Formula & Symmetry & Theory & Result & experiment \\
\hline
RbKPdTe2 & Imm2 & r2SCAN meta-GGA & electronic dielectric constant 6.65 & - \\
K$_{3}$Sc$_{2}$V$_{3}$O$_{12}$ & Ia-3d, no. 230 & r2SCAN meta-GGA & electronic dielectric constant 3.77; minimum optical vibrational frequency 77 cm⁻¹; highest zone-centre vibrational frequency including the LO shift 932 cm⁻¹; wavenumber span over which the real part of the dielectric function ε$_{1}$ is negative, within 770 to 1250 cm⁻¹ 138 cm⁻¹ & - \\
Ca$_{2}$BN$_{2}$(N$_{3}$) & C2/m, no. 12 & HSE06 hybrid DFT & electronic dielectric constant 3.09; lowest zone-centre optical mode frequency 94 cm⁻¹; highest zone-centre vibrational frequency including the LO shift 2260 cm⁻¹ & - \\
TlAcSe2 & P63/mmc & r2SCAN meta-GGA & electronic dielectric constant 6.38; lowest zone-centre optical mode frequency 26 cm⁻¹; phonon ω$_{max}$ 171 cm⁻¹ & - \\
lithium metavanadate (LiVO$_{3}$) & R3c, no. 161 & r2SCAN meta-GGA & electronic dielectric constant 5.54 & - \\
CaZrO3 & R3c & r2SCAN meta-GGA & electronic dielectric constant 4.14; lowest zone-centre optical mode frequency 179 cm⁻¹; highest zone-centre vibrational frequency including the LO shift 769 cm⁻¹ & - \\
Li3PS4 & Cm & r2SCAN meta-GGA & electronic dielectric constant 3.97; lowest zone-centre optical mode frequency 99 cm⁻¹; highest zone-centre vibrational frequency including the LO shift 581 cm⁻¹; mean polar phonon frequency 212 cm⁻¹ & - \\
KZnVO4 & I-4 & r2SCAN meta-GGA & electronic dielectric constant 2.91; lowest zone-centre optical mode frequency 68 cm⁻¹; highest zone-centre vibrational frequency including the LO shift 929 cm⁻¹; mean polar phonon frequency 106 cm⁻¹ & - \\
NaBeP & P6$_{3}$/mmc, no. 194 & r2SCAN meta-GGA & electronic dielectric constant 6.55 & - \\
tantalum oxytrifluoride (TaOF$_{3}$) & Cmcm, no. 63 & HSE06 hybrid DFT & electronic dielectric constant 2.39; lowest zone-centre optical mode frequency -18 cm⁻¹; highest zone-centre vibrational frequency including the LO shift 924 cm⁻¹ & - \\
SbAsO$_{4}$ & P2$_{1}$/m, no. 11 & r2SCAN meta-GGA & electronic dielectric constant 3.76; lowest zone-centre optical mode frequency 37 cm⁻¹; highest zone-centre vibrational frequency including the LO shift 941 cm⁻¹; mean polar phonon frequency 148 cm⁻¹ & - \\
Ba2ZnI2Cl4 & Fmm2 & r2SCAN meta-GGA & electronic dielectric constant 3.52 & - \\
beta-HfNBr & R-3m & r2SCAN meta-GGA & electronic dielectric constant 5.30 & - \\
zirconium titanate (ZrTiO$_{4}$) & Pc, no. 7 & r2SCAN meta-GGA & electronic dielectric constant 5.65; lowest zone-centre optical mode frequency 39 cm⁻¹; highest zone-centre vibrational frequency including the LO shift 875 cm⁻¹; mean polar phonon frequency 70 cm⁻¹ & - \\
lithium metaphosphate (LiPO$_{3}$) & R-3, no. 148 & r2SCAN meta-GGA & electronic dielectric constant 2.04 & - \\
TlPt$_{2}$S$_{3}$ & P6$_{3}$mc, no. 186 & r2SCAN meta-GGA & electronic dielectric constant 12.29 & - \\
InHfF$_{7}$ & Amm2, no. 38 & r2SCAN meta-GGA & electronic dielectric constant 2.12; lowest zone-centre optical mode frequency 27 cm⁻¹; highest zone-centre vibrational frequency including the LO shift 623 cm⁻¹ & - \\
Li3TlCl6 & C2 & r2SCAN meta-GGA & electronic dielectric constant 3.35 & - \\
2H-cadmium iodide & P-3m1, no. 164 & r2SCAN meta-GGA & electronic dielectric constant 4.50; lowest zone-centre optical mode frequency 52 cm⁻¹; highest zone-centre vibrational frequency including the LO shift 146 cm⁻¹; smallest principal static dielectric constant 4.53 & CdI2 (phase not stated): electronic permittivity = 4.3 (along c, infrared reflectivity) \\
scandium(III) telluride (Sc$_{2}$Te$_{3}$) & Immm, no. 71 & r2SCAN meta-GGA & electronic dielectric constant 12.07 & - \\
Al$_{2}$TeS$_{4}$ & C2/m, no. 12 & r2SCAN meta-GGA & electronic dielectric constant 6.38 & - \\
InC$_{2}$N$_{3}$ & P-1, no. 2 & r2SCAN meta-GGA & electronic dielectric constant 5.45 & - \\
BSeS & Aea2, no. 41 & r2SCAN meta-GGA & electronic dielectric constant 8.04; lowest zone-centre optical mode frequency 71 cm⁻¹; highest zone-centre vibrational frequency including the LO shift 683 cm⁻¹; mean polar phonon frequency 235 cm⁻¹ & - \\
calcium hexafluorozirconate (CaZrF$_{6}$) & P-1, no. 2 & r2SCAN meta-GGA & electronic dielectric constant 2.45; lowest zone-centre optical mode frequency 77 cm⁻¹; highest zone-centre vibrational frequency including the LO shift 657 cm⁻¹; mean polar phonon frequency 165 cm⁻¹ & - \\
K2NiF4-type Ba$_{2}$ZrS$_{4}$ & - & r2SCAN meta-GGA & electronic dielectric constant 6.43 & - \\
RbTiF5 & C2/m & r2SCAN meta-GGA & electronic dielectric constant 2.31; lowest zone-centre optical mode frequency 69 cm⁻¹; highest zone-centre vibrational frequency including the LO shift 753 cm⁻¹; frequency of the softest polar mode 69 cm⁻¹; Δn(0) 4.09 & - \\
lithium magnesium orthosilicate (Li$_{2}$MgSiO$_{4}$) & I-4, no. 82 & HSE06 hybrid DFT & electronic dielectric constant 2.54; lowest zone-centre optical mode frequency 258 cm⁻¹; highest zone-centre vibrational frequency including the LO shift 1012 cm⁻¹ & - \\
CoAlV$_{2}$O$_{8}$ & Cm, no. 8 & r2SCAN meta-GGA & electronic dielectric constant 6.72; lowest zone-centre optical mode frequency 139 cm⁻¹; highest zone-centre vibrational frequency including the LO shift 1032 cm⁻¹; frequency of the softest polar mode 139 cm⁻¹; Δn(0) 2.40 & - \\
CsLi$_{4}$Cl$_{5}$ & Pmc2$_{1}$, no. 26 & r2SCAN meta-GGA & electronic dielectric constant 2.48; lowest zone-centre optical mode frequency 27 cm⁻¹; highest zone-centre vibrational frequency including the LO shift 445 cm⁻¹; mean polar phonon frequency 77 cm⁻¹ & - \\
Zn$_{3}$Ge$_{2}$Te$_{5}$ & P3m1, no. 156 & r2SCAN meta-GGA & electronic dielectric constant 14.39 & - \\
stannite Cu$_{2}$HgGeS$_{4}$ & - & r2SCAN meta-GGA & electronic dielectric constant 10.31 & - \\
Li$_{3}$InP$_{2}$ & I-42d, no. 122 & r2SCAN meta-GGA & electronic dielectric constant 7.50; lowest zone-centre optical mode frequency 99 cm⁻¹; highest zone-centre vibrational frequency including the LO shift 417 cm⁻¹ & - \\